| compound | space group | method | result |
|---|---|---|---|
| monoclinic LaYRu2Sn2 | Cm | r²SCAN | orbital-resolved DOS at EF for La 5d (eV⁻¹ per La atom) 0.22; orbital-resolved DOS at EF for La 4f (eV⁻¹ per La atom) 0.044; orbital-resolved DOS at EF for Y 4d (eV⁻¹ per Y atom) 0.16; orbital-resolved DOS at EF for Ru 4d (eV⁻¹ per Ru atom) 0.45; orbital-resolved DOS at EF for Sn 5s (eV⁻¹ per Sn atom) 0.023; orbital-resolved DOS at EF for Sn 5p (eV⁻¹ per Sn atom) 0.21 |
| trigonal BaSrCaMgSi2O8 | P3m1 | r²SCAN | enthalpy of formation -3.25 eV atom⁻¹ |
| hexagonal Zr6MnGe2 | P-62m | r²SCAN | plasma energy ħω_p 2.52 eV; rms electron group velocity at EF 2.32 ×10⁵ m/s; ρ0 × λ 19.4 ×10⁻¹⁶ Ω m²; minimum plasma energy ħω_p 1.91 eV; largest intraband plasma frequency 3.44 eV; resistivity scaling figure of merit ρλ for the best axis 10.8 ×10⁻¹⁶ Ω m² |
| rhombohedral K3La3UTe8 | R-3m | r2SCAN+rVV10 | magnetic moment on the uranium atom 2.16 Bohr magnetons |